DFT results

PbSnMgTe3 [C2/c], C2 order with 71% unlike pairs by GGA-PBEsol => hole effective mass (harmonic mean over directions) 0.104 m_0